{"compound": "clean Mo(110)", "system": "surface Mo atom (bonded to 10 Mo, and to S of the adsorbate; level with the adsorbate-free surface's top heavy atom) beside intact adsorbed COS, coverage 0.89 × 10¹⁴ cm⁻²", "method": "PBEsol ΔSCF on r2SCAN+rVV10 geometries", "remark": "its lab check passed, but had no case like this; partly dissociated, with a bond stretched by over 18%; at best metastable, as a reacted form is lower", "BE(Mo 3d5/2) relative to the Fermi edge with single-line experimental calibration [eV]": 227.62, "XPS chemical shift of Mo 3d5/2 from the substrate component [eV]": -0.27}
{"compound": "amorphous In-Zn oxide (In:Zn = 1:3)", "system": "H atom (neighbours Zn at 1.63 Å (which has 3 O), Zn at 1.66 Å (3 O); nearest O at 2.32 and 2.59 Å) at an O vacancy with one H 3.4 Å away (charge -1; as H on metal; the missing O was bonded to 4 Zn; the metals nearest to the vacant site are In at 1.8 Å, Zn at 1.9 Å, Zn at 1.9 Å, Zn at 2.7 Å and Zn at 3.1 Å)", "method": "HSE06 on r2SCAN geometries", "remark": "such values missed their lab check, which had only other elements; a learned potential made the glass; it may ionize in a larger cell; metals trap two of the electrons, and in HSE06 such forms are almost never as stable as charge +1", "quadrupolar coupling C_Q(²H) [MHz]": 0.076, "η (EFG)": 0.46}
{"compound": "HfN (hafnium(III) nitride)", "space_group": "Fm-3m, No. 225", "system": "Ga_{Hf} defect, Δμ_i ≤ 0 and vacancy E_f ≥ 0 as the only bounds on the rich limits, no limits from other compounds", "method": "r²SCAN", "remark": "not checked against measurements", "solution energy of Ga under Hf-rich conditions, relative to bulk Ga [eV]": 3.92, "solution energy of Ga under N-rich conditions, relative to bulk Ga [eV]": 3.03}
{"compound": "Ge-H bond cleavage in GeH2(SiH3)-H, a SiGe cluster model, by aqueous acid hydrolysis with H3O⁺", "system": "with 3 extra water molecules treated explicitly, 1 mol L⁻¹ etchant, direct pathway involving no adduct", "method": "PBE0-D3(BJ)/SMD//B3LYP-D4", "remark": "this method missed its lab check; ωB97M-V's barriers for Ge and SiGe are far above those from measured etch rates", "maximum Gibbs energy rise from the reactants or any minimum to a later transition state at 25 °C [kJ mol⁻¹]": 143.4, "lg(k/s⁻¹) per bond from Eyring theory at 25 °C and c(etchant) = 1 mol/L": -12.3}
{"compound": "wurtzite GaN", "space_group": "P63mc", "system": "Mn on Ga's site next to a vacancy of N, charge 0, spin 5/2, about Cs symmetry, nucleus: Ga with 4 N at 1.92 to 1.96 Å, 3.18 Å from the atom with the most spin, mean of 2 alike", "method": "PBEsol on HSE06 geometries", "remark": "the isotropic part lacks core polarization", "gallium-69 contact hyperfine constant [MHz]": 11.4, "⁶⁹Ga anisotropic hyperfine parameter b (A∥ = a + 2b) [MHz]": 0.80}
{"compound": "fluorinated monoclinic HfO2(-111) surface at a F coverage of 18.3 nm⁻²", "system": "reaction Hf(NH2)4* → Hf vacancy + Hf(NH2)4(g) at a top Hf atom (originally bonded to 6 F; already out on the surface, 6.3 Å from its lattice site), rebuilt surface, 1.31 nm² simulation cell", "method": "ωB97M-V//r2SCAN+rVV10", "remark": "not checked against measurements; the surface has many rebuilt forms, and lower ones may exist; the surface is metastable, as it has a lower form", "ΔE_des of the etch product [eV]": 4.22}
{"compound": "an antiparallel bilayer of MgBr2 on SnSe2 in AbC AcB stacking", "system": "sites lettered from the bottom, anions in capitals, strained to a common lattice", "method": "rev-vdW-DF2", "remark": "not checked against measurements", "calculated band gap [eV]": 0.7}
{"compound": "theta-aluminum(III) oxide", "space_group": "C2/m, No. 12", "system": "Br_{i} defect, in the most stable geometry along its diffusion pathway", "method": "r²SCAN", "remark": "not checked against measurements", "lowest eigenvalue of the elastic dipole tensor in charge state +1, with the Fermi level at the VBM (positive for lattice expansion) [eV]": 9.9, "median eigenvalue of P_ij for q = +1 and E_F = E_v (positive = lattice expansion) [eV]": 20.3, "largest principal elastic dipole component, q = +1, Fermi level referenced to and set at the VBM (positive sign for lattice dilation) [eV]": 46.7}
{"compound": "bromine-passivated Si(100)-2×1 surface with one bromine atom on each dimer atom", "system": "etch step (*Si)2SiBr2 + H2O(g) → (*Si)SiBr2(OH) + *SiH (H2O breaking the Si-Si back bond; once the site has reacted with 1 Br2), simulation cell of 1.18 nm²", "method": "HSE06-D3(BJ)//r2SCAN+rVV10 with a ωB97M-V cluster correction", "remark": "not checked against measurements; includes the strain of a crowded layer; one ligand starts as a bridge to another atom; other bonds change too", "relative energy of the product (separated reactants = 0) [eV]": -1.62}
{"compound": "hydroxylated monoclinic HfO2(001), with 7.6 bridging OH per nm²", "system": "C atom (bonded to 3 H and C) of intact adsorbed EtSH, coverage 0.95 per nm²", "method": "HSE06 ΔSCF on r2SCAN+rVV10 geometries", "remark": "its lab check passed, but had no case like this", "binding energy E_b of the carbon 1s level with respect to the vacuum level of the surface without adsorbates (calibrated to one measured line) [eV]": 290.46}
{"compound": "nitrogen on the oxygen site with added hydrogen near the interface of a-SiO2 on a-InGaZnO4", "system": "3.0 Å from interface 1 on the amorphous InGaZnO4 side", "method": "HSE", "remark": "one site in one model; the passivant doesn't stay bonded at the defect", "M_tot (spin) for charge state +1 [μ_B]": 1, "Hirshfeld spin population of the most spin-polarized atom, N, charge state +1 [μ_B]": 0.60}
{"compound": "zinc-blende ZnSe", "space_group": "F-43m, No. 216", "system": "Cd_{Zn} defect, at the chemical-potential limit giving the lowest formation energy, Δμ(Cd) = -1.53 eV, Δμ(Zn) = -1.7 eV (elemental references)", "method": "r2SCAN with HSE06 band edges", "remark": "not checked against measurements", "formation energy at the VBM for charge state 0 [eV]": 0.14, "formation energy with the Fermi level at midgap [eV]": 0.14}
{"compound": "reaction of the F⁻ anion with SiH2(GeH3)–GeH3 (model compound for SiGe) that cleaves the Si–Ge linkage in water", "system": "1 extra explicit H2O, 1 M etchant, associative mechanism", "method": "PBE0-D3(BJ)/SMD//B3LYP-D4", "remark": "this method missed its lab check; no saddle was found, so a constrained structure stands in for it; with so few waters the separated reactants lie too high, so the etchant seems too reactive", "G(TS2) − G(separated reactants) for the Si–Ge bond-breaking step at 25 °C [kJ mol⁻¹]": 35.7, "free-energy change at 25 °C on going from the isolated reactants to the third transition state (formation of the Si-O bond) [kJ mol⁻¹]": 44.1}
{"compound": "the reaction cyclo[CH(SiH3)CHCHCHCH]* → cyclo[CH(SiH2)CHCHCHCH]* + H* on Mo/Si-terminated tetragonal MoSi2(110)", "method": "harmonic transition-state theory on rev-vdW-DF2", "remark": "this method missed its lab check on barriers; an earlier saddle may be higher", "log₁₀ of the forward rate constant k_f (s⁻¹) at 200 °C": 12.0, "log₁₀ of the forward rate constant k_f (s⁻¹) at 300 °C": 12.4, "log₁₀ of the forward rate constant k_f (s⁻¹) at 400 °C": 12.6, "log10 of the reverse rate constant in s⁻¹ at 300 °C, per site at unit coverages": 10.8, "log₁₀ of the surface reaction probability per collision from the gas phase at 300 °C": 0.0}
{"compound": "alpha-quartz SiO2", "space_group": "P3221", "system": "Hf on Si's site next to interstitial H, in its lowest form at each charge", "method": "r²SCAN", "remark": "not checked against measurements", "lowest eigenvalue of the elastic dipole tensor in charge state -1, with the Fermi level at the VBM (positive for lattice expansion) [eV]": 3.0, "median eigenvalue of P_ij for q = -1 and E_F = E_v (positive = lattice expansion) [eV]": 7.4, "largest principal elastic dipole component, q = -1, Fermi level referenced to and set at the VBM (positive sign for lattice dilation) [eV]": 10.6}
{"compound": "SnO2 (tin(IV) oxide)", "space_group": "P42/mnm, No. 136", "system": "rutile-type structure, uniaxial tension along [110], other stresses relaxed", "method": "RPBE", "remark": "not checked against measurements; in r2SCAN an instability sets in before the peak", "critical engineering strain ε_c at peak tensile stress [%]": 13.6}
{"compound": "aqueous cleavage of the Si-H bond of Si(OSiH3)(SiH3)2-H (a cluster model of silicon's native oxide) by acid hydrolysis with H3O⁺", "system": "with 3 extra water molecules treated explicitly, 1 mol L⁻¹ etchant, direct pathway involving no adduct", "method": "PBE0-D3(BJ)/SMD//B3LYP-D4", "remark": "this method missed its lab check; a structure keeps a stray imaginary mode; probably too high, as the hydronium must stay beside the bond", "maximum Gibbs energy rise from the reactants or any minimum to a later transition state at 25 °C [kJ mol⁻¹]": 120.7, "lg(k/s⁻¹) per bond from Eyring theory at 25 °C and c(etchant) = 1 mol/L": -8.4}
{"compound": "interstitial H near the interface of amorphous Al2O3 on β-Ga2O3(-201)", "system": "4.7 Å into the amorphous Al2O3 from interface 1, bonded to 1 O at charge +1, bonded to 2 Al at charge -1, Fermi level at the VBM of β-Ga2O3, against H2 molecules", "method": "HSE", "remark": "one site in one model; its depth differs with its charge; not checked against measurements", "defect formation energy E_f for q = +1 [eV]": -3.99}
{"compound": "clean Ni(111)", "system": "surface Ni atom (bonded to H and 9 Ni; level with the adsorbate-free surface's top heavy atom; one of 2 alike) beside the adsorbed product of the step SiH4 → SiH3* + H*, coverage 1.20 × 10¹⁴ cm⁻²", "method": "PBEsol ΔSCF on r2SCAN+rVV10 geometries", "remark": "its lab check passed, but had no case like this; the product may have lower forms; about the mean of a spin-split line", "XPS chemical shift of Ni 2p3/2 from the substrate component [eV]": -0.22}
{"compound": "reactant complex of the gas-phase abstraction Cu(iPr-amd) + O → Cu(CH3CH(CH2)NC(CH3)NCH(CH3)CH3) + OH", "system": "triplet; iPr-amd: N,N'-diisopropylacetamidinate", "method": "PBE0-D3(BJ)//ωB97X-D3(BJ)", "remark": "not checked against measurements", "enthalpy minus the summed enthalpies of the isolated reactants, all at 298 K [kJ mol⁻¹]": -267.3}
{"compound": "WO3 in the amorphous state", "system": "reaction W-O + H2O → W-OH + H-O of one molecule with one W-O bond, for one representative 1.83 Å W–O bond, attacked W coordinated by 6 O, leaving O by 2 W, W–O–W angle 112°", "method": "r2SCAN+rVV10", "remark": "this method missed its lab check on reaction energies; a learned potential made the glass; its cells are open ones, with large voids; the search is unsure in glasses with a metal; the attacked bond doesn't fully break", "reaction energy relative to the gas-phase molecule and the pristine glass (negative = exothermic) [eV]": -0.06}
{"compound": "hexagonal lanthanum sesquioxide", "system": "Cr_{La} defect, net charge -1, spin quantum number 2, approx. C1 local symmetry", "method": "PBEsol on HSE06 geometries", "net unpaired spin on all chromium atoms combined [electrons]": 3.60, "net unpaired spin on all lanthanum atoms combined [electrons]": 0.11, "net unpaired spin on all oxygen atoms combined [electrons]": 0.30}
{"compound": "h-boron nitride", "system": "Mg_{B}-Si_{B} complex, at the measured lattice, charge +1, spin 1/2, about C1 symmetry, nucleus: B with 3 N at 1.44 to 1.45 Å, 1.44 Å from the atom with the most spin", "method": "HSE", "remark": "in a test radical the isotropic part was over 25% off the all-electron value", "isotropic hyperfine parameter a for ¹¹B [MHz]": -15.9, "b(¹¹B) (A∥ = a + 2b) [MHz]": 5.07}
{"compound": "6-cation-layer free-standing (001) slab of α-PbO2-structured GeO2 (Pbcn)", "system": "indexing cell 4.3 × 5.3 × 4.8 Å, surface cell 2×1, HF coverage per face: 2 per 46 Å²", "method": "PBEsol on r2SCAN+rVV10 geometries", "remark": "not checked against measurements; sensitive to the arrangement of H", "magnitude of the vacuum potential step across the slab [eV]": 0.00}
{"compound": "exchange reaction YCl3(g) + SiH2I2(g) → YCl2I(g) + SiH2ClI(g)", "method": "PBE0-D3(BJ)//ωB97X-D3(BJ)", "remark": "not checked against measurements", "ΔH of reaction at 298 K [kJ mol⁻¹]": -3.8}
{"compound": "exchange reaction Hf(CH3O)(CH3)3(g) + Al(CH3)3(g) → Hf(CH3)4(g) + Al(CH3O)(CH3)2(g)", "method": "collision-limit rate theory on ωB97M-V//ωB97X-D3(BJ)", "remark": "not checked against measurements; no saddle was found, and the real rate may be far lower", "upper bound on log₁₀(k_∞/k_coll) at 100 °C": -7.9, "upper bound on log₁₀(k_∞/k_coll) at 200 °C": -6.2, "upper bound on log₁₀(k_∞/k_coll) at 300 °C": -5.1, "upper bound on log₁₀(k_∞/k_coll) at 400 °C": -4.3}
{"compound": "MoO2Cl2 on AlN(10-10) with each top-layer Al capped by one F and each top-layer N by one H", "system": "not dissociated, surface concentration 1.08E14 cm-2", "method": "ωB97M-V//r2SCAN+rVV10", "remark": "not checked against measurements", "E_ad (negative values indicate attraction to the surface) [eV]": -0.97}
{"compound": "amorphous Hf0.5Zr0.5O2 on amorphous SiO2", "system": "Zr atom (bonded to 6 O at 2.03 to 2.44 Å; 2.1 Å from the defect's centre; 4.8 Å into the amorphous Hf0.5Zr0.5O2 from the other interface) at an O vacancy (charge 0; 5.6 Å into the amorphous Hf0.5Zr0.5O2 from the interface) in a stack", "method": "PBEsol ΔSCF on HSE06 geometries", "remark": "atoms' shifts narrowly missed their lab check; one small model of the interface; includes a wider rearrangement of the stack", "defect-induced shift in the Zr 3d binding energy of the same atom [eV]": -1.17, "initial-state Zr 3d binding energy shift relative to the same atom in the defect-free structure [eV]": -0.47, "final-state contribution to the Zr 3d core-level shift relative to the same atom without the defect [eV]": -0.70}
{"compound": "first intermediate in the aqueous cleavage of the Ge-Ge bond of Ge(OGeH3)2(GeH3)-GeH3 (a cluster model of germanium under its native oxide) by water", "system": "3 further explicit waters, in pure water, associative path; at this point: adduct", "method": "ωB97M-V/SMD//B3LYP-D4", "Wiberg index of the scissile Ge–Ge bond to the leaving group": 0.92, "IAO net charge q(Ge) of the central atom [e]": 0.90, "IAO charge on the leaving Ge [e]": 0.23}
{"compound": "MgO", "space_group": "Fm-3m", "system": "Na on Mg's site next to Ti on Mg's site, charge -1, spin 1, about C2v symmetry", "method": "DD-PBE0 on HSE06 geometries", "net unpaired spin on all magnesium atoms combined [electrons]": 0.06, "net unpaired spin on all sodium atoms combined [electrons]": 0.00, "net unpaired spin on all oxygen atoms combined [electrons]": 0.25, "net unpaired spin on all titanium atoms combined [electrons]": 1.69}
{"compound": "reaction Al(N(CH3)2)3* → Al(N(CH3)2)2* + N(CH3)2* on Al-terminated θ-CuAl2(001) precovered with 2.2 dmap per nm²", "system": "1.83 nm² cell, dmap: 1-dimethylamino-2-propoxide", "method": "optB88-vdW//rev-vdW-DF2", "remark": "the same calculation in rev-vdW-DF2 missed its lab check on clean surfaces' barriers; the layer rearranges into a higher form than its reference, and a lower one may exist; the surface itself rearranges", "activation energy from the adsorbed reactant [eV]": 0.91}
{"compound": "amorphous In-Zn oxide (In:Zn = 1:1)", "system": "O atom (bonded to 1 In and 3 Zn; 2.91 Å from the defect) at an O vacancy (charge +2; the missing O was bonded to 4 In; nearest metals In at 1.7 Å, In at 2.5 Å, In at 2.7 Å, In at 2.7 Å and Zn at 3.5 Å)", "method": "HSE06 on r2SCAN geometries", "remark": "such values missed their lab check; a learned potential made the glass; the structure isn't a minimum in HSE06", "oxygen-17 quadrupolar coupling C_Q [MHz]": -4.22}